{"formula": "ZnBeO2 (zinc beryllium oxide)", "sg": "I-42d", "case": "(110)-oriented surface", "xc": "DFT-r2SCAN", "E_surf [J m⁻²]": 1.32}
{"formula": "ScHf intermetallic", "sg": "P-6m2", "case": "(11-22)-oriented surface", "xc": "DFT-r2SCAN", "E_surf [J m⁻²]": 1.80}
{"formula": "ZnUO4", "sg": "Cmmm", "case": "(010) surface", "xc": "DFT-r2SCAN", "E_surf [J m⁻²]": 0.61}
{"formula": "MoSn15Ge16Si31Br", "sg": "P1", "case": "(100) surface", "xc": "DFT-r2SCAN", "E_surf [J m⁻²]": 0.94}
{"formula": "RbMoReO7 (rubidium molybdenum rhenium oxide)", "sg": "Cmc21", "case": "(110)-oriented surface", "xc": "r2SCAN+U+rVV10", "E_surf [J m⁻²]": 0.53}
{"formula": "PtReN2 (platinum rhenium nitride)", "sg": "P63/mmc", "case": "(10-11)-oriented surface", "xc": "DFT-PBEsol", "E_surf [J m⁻²]": 2.70}
{"formula": "Ta3VNi2 intermetallic", "sg": "Fmm2", "case": "(012)-oriented surface", "xc": "DFT-r2SCAN", "E_surf [J m⁻²]": 2.78}
{"formula": "Ca2LaYGa2O8(100) slab", "sg": "P21/m", "xc": "DFT-r2SCAN", "E_surf [J m⁻²]": 1.32}
{"formula": "TlO(OH)", "sg": "P21/c", "case": "(11-1)-oriented surface", "xc": "r2SCAN+rVV10", "E_surf [J m⁻²]": 0.84}
{"formula": "Nb7S2 (niobium sulfide)", "sg": "I4/mmm", "case": "(001)-oriented surface", "xc": "r2SCAN+D4", "E_surf [J m⁻²]": 0.27}
{"formula": "Tl2TiO3 (thallium titanium oxide)", "sg": "P21/m", "case": "(110)-oriented surface", "xc": "DFT-r2SCAN", "E_surf [J m⁻²]": 0.18}
{"formula": "VTcSi4 (vanadium technetium silicide)", "sg": "Cmmm", "case": "(100)-oriented surface", "xc": "DFT-r2SCAN", "E_surf [J m⁻²]": 2.02}